Calculated properties

Calculations on monoclinic Ti₈N₃O₂ (C2/m) with vdW-DF2 (remark: doubtful: it includes the strain energy of another functional's geometry) yield a formation enthalpy of -1.60 eV per atom. With DFT (PBEsol), we obtain for orthorhombic Sn₃Nb₄Ca₄Ge (Amm2) a formation enthalpy of -0.37 eV per atom. With r2SCAN-L, we obtain for trigonal Pt₂Nb₃Ti₄ (P3̄m1) (remark: doubtful: it includes the strain energy of another functional's geometry) a formation enthalpy of -0.47 eV per atom. Calculations on orthorhombic TaTeSe₃ (Ama2) with DFT (PBEsol) yield a formation enthalpy of -0.48 eV per atom. Calculations on orthorhombic Al₄Ni₂HfY (Amm2) with HSE06 hybrid DFT (remark: doubtful: it includes the strain energy of another functional's geometry) yield a formation enthalpy of -0.67 eV per atom. With PET-OMat-S (machine-learned potential), we obtain for monoclinic HfCuInSeS₂ (P2₁/m) a formation enthalpy of -0.89 eV per atom. With r2SCAN meta-GGA, we obtain for hexagonal Mo₃CsS₃ (P6₃/m) a formation enthalpy of -0.99 eV per atom. Calculations on Ni4ZnAl (C2/m) with DFT-LDA (remark: doubtful: it includes the strain energy of another functional's geometry) yield a formation enthalpy of -0.32 eV per atom.